Computed values

formula & system & theory & lowest Wiberg bond order from Pt to the ligand's ring N & highest Wiberg bond order from Pt to the ligand's ring N & minimum platinum–water Wiberg bond index & maximum Pt–OH₂ Wiberg bond index \\
\hline
aqueous species Pt(C2H3N3)2(H2O)2²⁺ & square planar, singlet, ligand bound by 2 ring N, protonated at ring N ×2; ligand, in any protonation state: 1,2,4-triazole & ωB97M-V/SMD//B3LYP-D4 with no outer waters & 0.49 & 0.51 & 0.30 & 0.32 \\